Calculated properties

formula	symmetry	method	result
CrFe2SnC	No. 12	DFT (r2SCAN)	states at the Fermi level per eV per atom of its element (Cr 3d) 0.65; states at the Fermi level per eV per atom of its element (Fe 3d) 0.54; states at the Fermi level per eV per atom of its element (Sn 5s) 0.017; states at the Fermi level per eV per atom of its element (Sn 5p) 0.17; states at the Fermi level per eV per atom of its element (C 2p) 0.078
Sc4GeC2S	No. 187	DFT (r2SCAN)	field gradient Vzz (S) 2.55 ×10²¹ V/m²; field gradient's asymmetry (S) 0.00; quadrupole coupling size (S) 4.28 MHz; highest NQR line (S) 2.14 MHz
ScRuAs	P-62m	DFT (r2SCAN)	states at the Fermi level per eV per atom of its element (Sc 3d) 0.36; states at the Fermi level per eV per atom of its element (Ru 4d) 0.42; states at the Fermi level per eV per atom of its element (As 4s) 0.012; states at the Fermi level per eV per atom of its element (As 4p) 0.083
Sr3In2Ge2	No. 71	DFT (r2SCAN)	resistivity times mean free path along worst axis 352 ×10⁻¹⁶ Ω m²